DFT results

- W4C3 (I4/mmm), P-on-C substitution (P_C) (site 2 of 2), sublattice concentration 1/15: hybrid DFT (HSE06) ΔE_sub 1.88 eV
- (100) FePt surface (C2/m), 13.0-Å-thick slab: DFT (PBEsol) theoretical band gap 0.00 eV; vs observed: bulk FePt (P4/mmm): band gap = 0 eV (metallic, no gap)
- (100) Pt8PdCu2 surface (C2/m), 13.4-Å-thick slab: r2SCAN+rVV10 surface energy σ 2.41 J m⁻²
- ordered ZnS0.5Te0.5 (Cm), Sb-on-Te substitution (Sb_Te) (site 2 of 3), sublattice concentration 1/9: DFT (PBEsol) ΔE_sub 1.21 eV
- Ru3Ir8 (C2/m): hybrid DFT (HSE06) theoretical band gap 0.00 eV
- (010) BiGaO3 surface (Pmc21), 17.6-Å-thick slab: DFT (r2SCAN) ionisation energy 5.55 eV
- Ag6Mo2O7F3Cl (P3m1), neutral F vacancy (V_F), supercell of 38 atoms: DFT (PBEsol) greatest distance moved by any host atom 0.429 Å
- RuIr3Co (C2/m): SevenNet-0 (machine-learned potential) (remark: without LO-TO splitting) highest Γ-point phonon frequency 226 cm^-1
- InRhCu10 (Cm): DFT (r2SCAN) formation energy 0.01 eV per atom
- ordered AlTa0.5Nb0.5O4 (C2), neutral O vacancy (V_O) (site 1 of 4), supercell of 24 atoms: DSH theoretical width of the largest electronic gap close to EF 2.693 eV, theoretical HOMO-LUMO gap 2.427 eV
- KBaVF6 (P3m1), neutral Li at an interstitial site (Li_i), supercell of 27 atoms: DFT (r2SCAN) greatest distance moved by any host atom 0.239 Å
- FrCs3H4O4 (P1): hybrid DFT (HSE06) average distance from Cs to its 11 nearest neighbors 3.222 Å
- Hf2PdNi3Al2 (P-4m2), Mn-on-Ni substitution (Mn_Ni) (site 2 of 3), sublattice concentration 1/12: DFT (r2SCAN) ΔE_sub 0.97 eV
- LaO, (110) film, approximately 10 Å thick, with Lu on the outermost La sites: DFT (PBEsol) density of electronic states g(E) within roughly 0.2 eV on either side of the Fermi level 0.687 states/eV per atom
- Zr3ZnO (Cmcm), (110) surface, 6.5 Å film: HSE03 density of electronic states g(E) within roughly 0.2 eV on either side of the Fermi level 0.914 states/eV per atom
- NbS2F2 (P-1), neutral S self-interstitial (S_i), supercell of 30 atoms: rVV10 theoretical width of the largest electronic gap close to EF 1.251 eV, theoretical HOMO-LUMO gap 1.251 eV
- Ba2Au3Ge (Pmm2), neutral Au vacancy (V_Au) (next to 1 Au and 2 Ge), supercell of 24 atoms: hybrid DFT (HSE06) density of electronic states g(E) within roughly 0.4 eV on either side of the Fermi level 0.457 states/eV per atom
- (110) Y3Au2Ga surface (P4/mmm), 7.5-Å-thick slab: DFT (PBEsol) surface energy σ 1.15 J m⁻²
- Au6In5Bi (R32): vdW-DF-cx (remark: doubtful: it includes the strain energy of another functional's geometry) enthalpy of mixing ΔH_mix from the P63/mmc end members AuBi and AuIn -0.580 meV/atom
- Au6AgIn2 (P42/mnm): vdW-DF-cx theoretical band gap 0.00 eV
- (100) Sr2Pd2Ga surface (C2/c), 9.8-Å-thick slab: hybrid DFT (HSE06) theoretical band gap 0.00 eV
- Y2VPO8 (I-4m2), N substituting for O (next to 1 P), 1 in 24: DFT-LDA (remark: doubtful) theoretical width of the largest electronic gap close to EF 1.638 eV
- Cu2ZnGeTe4 (I-4), Ta substituting for Cu (site 2 of 2), 1 in 8: DFT (PBEsol) theoretical HOMO-LUMO gap 0.000 eV
- BaPt4Si4 (I4/m): DFT (r2SCAN) unit cell dimension a 8.506 Å, unit-cell parameter c 4.603 Å
- Au3Cu (Pmmn): DFT (r2SCAN) formation energy -0.01 eV per atom; vs observed: Au3Cu (phase not stated): formation enthalpy = -16.1 kJ/mol (298 K)
- (010) YSbS3 surface (P21/m), 12.2-Å-thick slab: DFT (r2SCAN) electron affinity 3.47 eV
- Pb2CdSSe2 (I4mm), (110) surface, 11.9 Å film: DFT (PBEsol) surface energy σ 0.20 J m⁻²
- Rh3Sn4 (P-1): hybrid DFT (HSE06) volume 19.7 Å³ per atom
- (101) HfO2 surface (P42/nmc), 8.8-Å-thick slab: hybrid DFT (HSE06) electron affinity 1.78 eV; vs observed: HfO2 (phase not stated): electron affinity = 2.7 eV
- Sc3Pd2Al3Si (P-62m), (10-10) surface, 6.1 Å film: WC work function Φ 3.12 eV
- wurtzite InN (P63mc), Se substituting for In, 1 in 24: DFT-LDA ΔE_sub 3.80 eV
- LaYAl2 (Fm-3m), neutral Y vacancy (V_Y), 32-atom cell, μi = μi(pure element): DFT (PBEsol) (remark: doubtful) formation enthalpy 2.50 eV